## clean W(110) compared with amorphous SiO2 with an OH density of 4.1 nm⁻², initial uptake of (cyclopentadienyl)trimethoxohafnium after the inhibitor aniline (100 Pa; a full layer wherever it stays), precursor at 10 Pa
transition-state theory on r2SCAN+rVV10 (no better than guessing on published processes) results
remark: this method missed its lab check on sticking probabilities; first steps on ideal surfaces, not a film's selectivity; one patch of a glass that a learned potential made; the slab has a lower form; this approach missed its lab check on selectivity; uptake on W(110) is rough
log10 of the W(110)/SiO2 uptake rate ratio at 150 °C: -3.1
log10 of the W(110)/SiO2 uptake rate ratio at 250 °C: -4.7
log10 of the W(110)/SiO2 uptake rate ratio at 350 °C: -5.2